* hexagonal W3VS8 (P-6m2): GGA-PBE DOS near EF (about ±0.4 eV) 0.147 states/eV per atom, spin polarization P close to the Fermi level -23.06 %, maximum local spin moment 0.900 Bohr magnetons
* monoclinic HfTi7Si7Ge (Pm), pressurized to 3 GPa: MS2 DOS near EF (about ±0.4 eV) 0.353 states/eV per atom
* orthorhombic SrLaCuO4 (Cmmm), (001)-plane biaxial strain: -0.8%: r²SCAN DOS near EF (about ±0.4 eV) 0.252 states/eV per atom, ΔE vs. the undeformed cell 1.373 meV/atom, average in-plane normal stress (+ tensile, − compressive) -1.944 GPa
* trigonal Zr10AlPb6Sn (P-31m): r²SCAN DOS near EF (about ±0.4 eV) 0.571 states/eV per atom
* orthorhombic HfTiV2O8 (C222), (010)-plane biaxial strain: -0.5%: GGA-PBEsol DOS near EF (about ±0.4 eV) 0.427 states/eV per atom, spin polarization P close to the Fermi level 89.29 %, maximum local spin moment 0.958 Bohr magnetons, ΔE vs. the undeformed cell 0.603 meV/atom, average in-plane normal stress (+ tensile, − compressive) -1.504 GPa
* Sn3C2Ge (P3m1), at 6 GPa: GGA-PBEsol DOS near EF (about ±0.4 eV) 0.197 states/eV per atom
* cubic YScAuGa (F-43m): TPSS DOS near EF (about ±0.4 eV) 0.779 states/eV per atom
* monoclinic W3MoTe8 (Pm), (001)-plane biaxial strain: +3%: LDA DOS near EF (about ±0.4 eV) 0.359 states/eV per atom